DFT results

Calculations on the (010) surface plane of GeMoSi (Fdd2) (4.4 Å thick film) with r²SCAN yield a density of electronic states g(E) within roughly 0.2 eV on either side of the Fermi level of 0.714 states/eV per atom.

Calculations on intermetallic Mg₃Bi (Pm3̄m) with PBEsol+D3(BJ) yield a density of electronic states g(E) within roughly 0.2 eV on either side of the Fermi level of 0.375 states/eV per atom and a mean Fermi speed of 10.31 10⁵ m/s.

With GGA-PBE, we obtain for a 2D sheet of MoReS₄ (molybdenum rhenium sulfide) (Cm) (1L) a density of electronic states g(E) within roughly 0.2 eV on either side of the Fermi level of 0.499 states/eV per atom.

Calculations on a sheet of HfSeTe (P3m1) (2 layers) with optB88-vdW yield a density of electronic states g(E) within roughly 0.2 eV on either side of the Fermi level of 0.163 states/eV per atom.

With WC, we obtain for the (0001) surface of InC (P63/mmc) (12.5 Å film) a density of electronic states g(E) within roughly 0.2 eV on either side of the Fermi level of 0.347 states/eV per atom.

Calculations on the (101̄1) surface plane of SrAl₂Si₂ (strontium aluminum silicide) (P3̄m1) (6.5 Å thick film) with GGA-PBEsol (remark: doubtful) yield a density of electronic states g(E) within roughly 0.2 eV on either side of the Fermi level of 0.068 states/eV per atom.

Calculations on the (110) surface plane of face-centered cubic Pd (6.9 Å thick film) with PBE+rVV10L (remark: doubtful: the average over energy may be far from the value at the Fermi level itself, and can even change the other way) yield a density of electronic states g(E) within roughly 0.2 eV on either side of the Fermi level of 2.247 states/eV per atom.

With GGA-PBE, we obtain for a (100) slab of BaMgGe (barium magnesium germanide) (approximately 12 Å thick, with Ag on the outermost Mg sites) a density of electronic states g(E) within roughly 0.2 eV on either side of the Fermi level of 0.596 states/eV per atom.

With r2SCAN+rVV10, we obtain for the (100) surface plane of TiSi (titanium silicide) (Cmmm) (7.2 Å thick film) a density of electronic states g(E) within roughly 0.2 eV on either side of the Fermi level of 0.620 states/eV per atom.

Calculations on the (110) surface plane of intermetallic Fe₂CoNi (P4/mmm) (5.1 Å thick film) with DFT-LDA yield a density of electronic states g(E) within roughly 0.2 eV on either side of the Fermi level of 1.414 states/eV per atom, a spin polarization around the Fermi energy of -21.61 % and a largest atomic spin magnetic moment of 2.614 μB.

With optB88-vdW, we obtain for face-centered cubic Ti a density of electronic states g(E) within roughly 0.2 eV on either side of the Fermi level of 1.674 states/eV per atom and a mean Fermi speed of 3.581 10⁵ m/s.

With GGA-PBEsol, we obtain for the (112̄0) surface plane of Al₂CS (R3m) (10.2 Å thick film) a density of electronic states g(E) within roughly 0.2 eV on either side of the Fermi level of 0.251 states/eV per atom.

Calculations on TaNb₂P₃ (tantalum niobium phosphide) (P6̄m2) with GGA-PBE yield a density of electronic states g(E) within roughly 0.2 eV on either side of the Fermi level of 0.211 states/eV per atom.

Calculations on the (11-20) surface of AlTaCSi (R3m) (9.1 Å film) with AM05 yield a density of electronic states g(E) within roughly 0.2 eV on either side of the Fermi level of 0.327 states/eV per atom.

Calculations on a (100) slab of intermetallic TaAl₃ (approximately 8 Å thick, with Cu on the outermost Al sites) with GGA-PBE yield a density of electronic states g(E) within roughly 0.2 eV on either side of the Fermi level of 0.901 states/eV per atom.

Calculations on the (110) surface plane of intermetallic TaNb₃ (Fm3̄m) (11.6 Å thick film) with GGA-PBEsol (remark: doubtful) yield a density of electronic states g(E) within roughly 0.2 eV on either side of the Fermi level of 1.325 states/eV per atom.

With GGA-PBEsol, we obtain for Mo2N (R-3m) a density of electronic states g(E) within roughly 0.2 eV on either side of the Fermi level of 0.555 states/eV per atom and a mean Fermi speed of 4.209 10⁵ m/s.

With DFT-LDA, we obtain for the (10-10) surface of Ta2NbC3 (P-3m1) (5.4 Å film) a density of electronic states g(E) within roughly 0.2 eV on either side of the Fermi level of 0.361 states/eV per atom.

Calculations on the (11-20) surface of TaNbN2 (P-6m2) (5.9 Å film) with r2SCAN+SOC yield a density of electronic states g(E) within roughly 0.2 eV on either side of the Fermi level of 0.518 states/eV per atom.

With GGA-PBEsol, we obtain for the (0001) surface of Pt2Sn3 (P63/mmc) (13.0 Å film) a density of electronic states g(E) within roughly 0.2 eV on either side of the Fermi level of 0.429 states/eV per atom.

Calculations on anti-CdI2-type CTa₂ with GGA-PBEsol yield a density of electronic states g(E) within roughly 0.2 eV on either side of the Fermi level of 0.238 states/eV per atom and a mean Fermi speed of 4.456 10⁵ m/s.

Calculations on the (101̄0) surface plane of 4H-Ag (P6₃/mmc) (4.9 Å thick film) with GGA-PBEsol yield a density of electronic states g(E) within roughly 0.2 eV on either side of the Fermi level of 0.265 states/eV per atom.

Calculations on ZrTiVN₃ (zirconium titanium vanadium nitride) (P3m1) with GGA-PBEsol yield a density of electronic states g(E) within roughly 0.2 eV on either side of the Fermi level of 0.494 states/eV per atom, a G_Hill of 173.5 GPa, a Hill-averaged Young's modulus of 434.7 GPa, an elastic stiffness constant C11 of 498.5 GPa, an elastic stiffness constant C12 of 153.2 GPa and an elastic stiffness constant C13 of 214.1 GPa.

With r2SCAN+SOC, we obtain for the (111) surface plane of intermetallic TiGa₃ (Pm3̄m) (6.8 Å thick film) a density of electronic states g(E) within roughly 0.2 eV on either side of the Fermi level of 0.523 states/eV per atom.